Calculated properties

MnP-type PtSi(001) slab, 11.9 Å slab by PBEsol -> average nearest-neighbour interatomic distance 2.405 angstrom, extent of the slab's atomic coordinates along the surface normal 10.82 angstrom, minimum interatomic distance 2.368 angstrom
AuSn4(110) slab (Ccce, orthorhombic), 5.7 Å slab by LDA -> average nearest-neighbour interatomic distance 2.736 angstrom, extent of the slab's atomic coordinates along the surface normal 4.604 angstrom, minimum interatomic distance 2.716 angstrom
AuScO2(10-10) slab (P63/mmc, hexagonal), 11.2 Å slab by PBEsol -> average nearest-neighbour interatomic distance 2.027 angstrom, extent of the slab's atomic coordinates along the surface normal 10.08 angstrom, minimum interatomic distance 1.993 angstrom
AgCuAl2 (Pmmm), (110) surface, 4.1 Å film by PBEsol -> average nearest-neighbour interatomic distance 2.592 angstrom, extent of the slab's atomic coordinates along the surface normal 2.186 angstrom, minimum interatomic distance 2.520 angstrom
ordered In0.8Al0.2P0.6As0.4(010) slab (Cm, monoclinic), 8.3 Å slab by PBEsol -> average nearest-neighbour interatomic distance 2.477 angstrom, extent of the slab's atomic coordinates along the surface normal 7.111 angstrom, minimum interatomic distance 2.331 angstrom
Ga2AlAsSb2 (Imm2), (010) surface, 8.6 Å film by r2SCAN -> average nearest-neighbour interatomic distance 2.548 angstrom, extent of the slab's atomic coordinates along the surface normal 6.998 angstrom, minimum interatomic distance 2.430 angstrom
sphalerite-type CdSe(110) slab, 8.6 Å slab by PBEsol -> average nearest-neighbour interatomic distance 2.582 angstrom, extent of the slab's atomic coordinates along the surface normal 6.879 angstrom, minimum interatomic distance 2.575 angstrom
In2CO(11-20) slab (P3m1, trigonal), 3.7 Å slab by PBE -> average nearest-neighbour interatomic distance 2.108 angstrom, extent of the slab's atomic coordinates along the surface normal 2.674 angstrom, minimum interatomic distance 2.089 angstrom
PtPdGe2(100) slab (Pmn21, orthorhombic), 5.5 Å slab by PBEsol -> average nearest-neighbour interatomic distance 2.459 angstrom, extent of the slab's atomic coordinates along the surface normal 3.606 angstrom, minimum interatomic distance 2.440 angstrom
YNbSe4 (P2/m, monoclinic), two-dimensional crystal, 3 layers thick by PBE+D3(BJ) -> average nearest-neighbour interatomic distance 2.625 angstrom, vertical height h between the lowest and highest atoms 15.07 angstrom, mean interlayer spacing ⟨d⟩ 5.915 angstrom
In3NPAs(11-20) slab (P3m1, trigonal), 8.0 Å slab by PBEsol -> average nearest-neighbour interatomic distance 2.338 angstrom, extent of the slab's atomic coordinates along the surface normal 7.051 angstrom, minimum interatomic distance 2.080 angstrom
TiAl2, film, in (010) orientation,, approximately 12 Å thick, with Ir on the outermost Al sites by PBEsol -> average nearest-neighbour interatomic distance 2.667 angstrom, vertical height h between the lowest and highest atoms 10.19 angstrom, minimum distance d_min from a substitution site to any atom in the rest of the slab 2.558 angstrom
LaLuS3(100) slab (P21/m, monoclinic), 13.7 Å slab by PBE -> average nearest-neighbour interatomic distance 2.694 angstrom, extent of the slab's atomic coordinates along the surface normal 13.30 angstrom, minimum interatomic distance 2.520 angstrom
CoNiSi4 (P4/mmm), (101) surface, 9.2 Å film by PBEsol -> average nearest-neighbour interatomic distance 2.288 angstrom, extent of the slab's atomic coordinates along the surface normal 7.621 angstrom, minimum interatomic distance 2.262 angstrom
Nb, (110) film, about 12 Å thick, with Mn for the outermost Nb by PBE -> average nearest-neighbour interatomic distance 2.669 angstrom, vertical height h between the lowest and highest atoms 8.728 angstrom, minimum distance d_min from a substitution site to any atom in the rest of the slab 2.622 angstrom
Cr2Te3(11-20) slab (R-3, rhombohedral), 6.8 Å slab by PBEsol -> average nearest-neighbour interatomic distance 2.624 angstrom, extent of the slab's atomic coordinates along the surface normal 5.546 angstrom, minimum interatomic distance 2.583 angstrom
AgSbBr4 (P2/m, monoclinic), two-dimensional crystal, 3 layers thick by PBE+D3(BJ) -> average nearest-neighbour interatomic distance 2.814 angstrom, vertical height h between the lowest and highest atoms 16.01 angstrom, mean interlayer spacing ⟨d⟩ 6.259 angstrom
Sr4As2O(100) slab (I4/mmm, tetragonal), 7.2 Å slab by PBEsol -> average nearest-neighbour interatomic distance 2.727 angstrom, extent of the slab's atomic coordinates along the surface normal 5.268 angstrom, minimum interatomic distance 2.409 angstrom
NiCuSb2(10-10) slab (P-3m1, trigonal), 10.5 Å slab by r2SCAN -> average nearest-neighbour interatomic distance 2.529 angstrom, extent of the slab's atomic coordinates along the surface normal 9.062 angstrom, minimum interatomic distance 2.480 angstrom
TiTaRu2(110) slab (P4/mmm, tetragonal), 6.5 Å slab by PBEsol -> average nearest-neighbour interatomic distance 2.628 angstrom, extent of the slab's atomic coordinates along the surface normal 4.462 angstrom, minimum interatomic distance 2.575 angstrom
Ni2Si (Pnma), (100) surface, 9.8 Å film by PBEsol -> average nearest-neighbour interatomic distance 2.288 angstrom, extent of the slab's atomic coordinates along the surface normal 9.014 angstrom, minimum interatomic distance 2.250 angstrom
ordered Al0.5Ga0.5As(100) slab (P-4m2, tetragonal), 14.3 Å slab by PBE -> average nearest-neighbour interatomic distance 2.476 angstrom, extent of the slab's atomic coordinates along the surface normal 12.69 angstrom, minimum interatomic distance 2.445 angstrom
ordered HfPtSe0.5S3.5, two-dimensional crystal by PBEsol -> average nearest-neighbour interatomic distance 2.449 angstrom, vertical height h between the lowest and highest atoms 3.155 angstrom, lattice parameter along the a axis 3.589 angstrom, unit cell dimension b 11.91 angstrom, avg. distance from Se to its 3 NNs 2.476 angstrom, avg. distance from S to its 3 NNs 2.476 angstrom
Sr2TiSnO6(100) slab (P4/mbm, tetragonal), 5.7 Å slab by r2SCAN -> average nearest-neighbour interatomic distance 2.018 angstrom, extent of the slab's atomic coordinates along the surface normal 4.998 angstrom, minimum interatomic distance 1.775 angstrom